- Si1−xSnx (x = 0.09375)/Si1−xGex (x = 0.5) interface, strained to Si0.5Ge0.5 (001): HSE06 + SOC electron barrier from the first layer into the second 0.250 eV, hole barrier from the first layer into the second -0.121 eV, computed first layer's gap 0.839 eV, computed second layer's gap 0.968 eV
- Au(111) on top of SrO-terminated SrTiO3(001): r²SCAN+rVV10 with HSE06 band edges electron barrier 2.03 eV
- BaZrO3(100)/RuAl(100) interface: r²SCAN+rVV10 (remark: it rests on a soft mode; an idealized interface; this method failed its lab check) inverse interface capacitance with relaxed ions 0.8 m²/F, added equivalent oxide thickness with relaxed ions 0.3 Å
- interface between Sc5Si3 and AlGaN2(000-1): r²SCAN with HSE06 band edges (remark: this method failed its lab check) electron barrier 1.59 eV, hole barrier 2.59 eV
- Ce(001) on top of Ti2N(110): r²SCAN+rVV10 work of separation 2.93 J/m², work of adhesion (at most twice the metal's surface energy) 2.92 J/m², contact angle 0 degrees, spacing 1.73 Å
- interface between TaC and 4H-SiC(0001): r²SCAN with HSE06 band edges (remark: this method failed its lab check) electron barrier 0.24 eV, hole barrier 2.90 eV
- Mn2Au(001)/FeBO3(10-14) interface: r²SCAN+rVV10 shortest distance across 1.86 Å, interface dipole -1.79 eV
- KNbO3/La0.5Bi0.5Al0.25In0.75O3 on La0.5Bi0.5Al0.25In0.75O3(001): a dielectric-dependent hybrid + SOC (remark: this method failed a lab check: barrier for electrons) electron barrier from the first layer into the second 1.585 eV
- P-43m Cu3TaSe4(110) on F-43m InP(110): r²SCAN+rVV10 with HSE06 band edges valence offset (film less substrate) 0.19 eV, conduction offset (film less substrate) 1.20 eV
- Al(001)/Si(001) interface with Se on the Si site, 1.69 x 10^14 cm^-2: r2SCAN (remark: the contact is strongly strained; an idealized interface; this method failed its lab check) energy relative to the main interface site (in place of Si, in the interior of Si) 2.37 eV, energy relative to the main interface site (in place of Si, in the sixth atomic layer of Si) 2.18 eV, energy relative to the main interface site (in place of Si, in the third atomic layer of Si) 1.65 eV, energy relative to the main interface site (in place of Si, in the first atomic layer of Si) 0.00 eV, energy relative to the main interface site (in place of Al, in the interior of Al) 1.82 eV
- Ti2AlC(0001)/VIr3(111) interface: r²SCAN+rVV10 work of separation 5.70 J/m², shortest distance across 2.50 Å, contact potential -0.69 eV
- SrCN2(01-12)/InSb(110) interface: r²SCAN+rVV10 work of separation 0.37 J/m², shortest distance across 2.28 Å, interface dipole -0.81 eV
- K2Te(111)/AlP(110) interface: r²SCAN+rVV10 with HSE06 band edges valence offset (film less substrate) 1.72 eV, conduction offset (film less substrate) 2.24 eV
- ZrS2 on SnSe: r²SCAN+rVV10 (remark: unreliable, as it has next to no gap) binding energy 19.22 meV/Å², spacing 3.192 Å, interface dipole 0.614 eV
- SrSn(010)/Sc2O3(110) interface: r²SCAN+rVV10 shortest distance across 2.44 Å, interface dipole 0.26 eV
- amorphous In0.8Si0.2O1.6 on Si: dielectric-dependent PBE0 (remark: a learned potential made the glass; this method failed its lab check) computed insulator gap 3.498 eV
- arsenene on SnSe2: HSE06 with r²SCAN's spin-orbit shift computed lower sheet's gap 1.452 eV, computed upper sheet's gap 2.117 eV
- amorphous Y0.7Al0.3O1.29N0.14 on 4H-SiC: r²SCAN with hybrid band edges (remark: a learned potential made the glass; this method failed a lab check: barrier for electrons) electron barrier 0.414 eV
- film of Ca3Ru on amorphous SiO2: r2SCAN (remark: a learned potential made the glass) effective work function 3.017 eV, work function of the parted electrode 2.666 eV
- TiN(001) on top of ZnGa2O4(001): r²SCAN+rVV10 spacing 1.98 Å
- P63/mmc Ti2InN(0001) on C2/m BaBiO3(001): r²SCAN+rVV10 (remark: this method failed a lab check: work of separation) work of separation 0.96 J/m²
- Ca2V2O7(101)/Ba2OTe(001) interface: r²SCAN+rVV10 with HSE06 band edges valence offset (film less substrate) -3.01 eV, conduction offset (film less substrate) -0.92 eV
- interface between BeCu and AlN(10-10): r2SCAN interface energy 2.12 J/m²
- V6Si5(110) deposited on BiTaO4(010): r²SCAN+rVV10 with HSE06 band edges (remark: this method failed a lab check: a barrier's change between two metals on one substrate) electron barrier 1.60 eV, hole barrier 2.61 eV